## ZnO [P63mc], perfect basal screw dislocation, Burgers vector 1/3⟨11-20⟩, line along ⟨11-20⟩, core structure: shuffle set, in the middle of a six-membered ring, dipole array with cores 16 Å apart
DFT (r2SCAN) results
remark: not checked against measurements
shortest Zn-O bond (at the core): 1.96 Å
longest Zn-O bond (at the core): 2.06 Å